DFT results

With HSEsol+SOC, we obtain for the (100) surface of Cu2GeSSe2 (space group #36) (film thickness 17.3 Å) an electron affinity of 4.2 eV.
With DFT-PBEsol, we obtain for the (100) surface of Ba2CdB2O6 (space group #12) (film thickness 4.2 Å) an electron affinity of 1.7 eV.
Calculations on the (010) surface of MgMnBi2S4Cl2 (space group C2/m) (5.7 Å film) with r²SCAN+rVV10 (remark: not the ground state) yield an electron affinity of 4.4 eV.
Calculations on the (10-10) surface of AlSiO3 (space group P-31m) (12.3 Å film) with DFT-r2SCAN yield an electron affinity of 1.7 eV.
Calculations on the (100) surface of CuIrS2 (space group P2/m) (5.9 Å film) with DFT-PBEsol yield an electron affinity of 4.0 eV.
Calculations on the (111) surface of ceria (CeO2) (space group #225) (film thickness 15.6 Å) with optB88-vdW yield an electron affinity of 5.3 eV. Measurements on CeO2 (Fm-3m) find an electron affinity of 4 eV (from conduction band minimum versus vacuum).
Calculations on a slab cut parallel to the (100) plane of Ba2Cu2O3 (film thickness ~13 Å, plane indexed on the ordered lattice, Ca replacing the outermost Ba atoms) with HISS yield an electron affinity of 2.0 eV.
With DFT-HSE06, we obtain for the (001) surface of monoclinic yttrium oxide (film thickness 5.6 Å) an electron affinity of 1.5 eV. Experimentally, Y2O3 (Ia-3) has an electron affinity of 1.84 eV.